First-principles data

* PbSnZnS$_{3}$ [P3m1, trigonal]: rev-vdW-DF2 volume per atom 23 A^3/atom
* In3GaN4 [Pm], -0.75% biaxial strain in the (001) plane: GFN1-xTB (tight binding) volume per atom 16 A^3/atom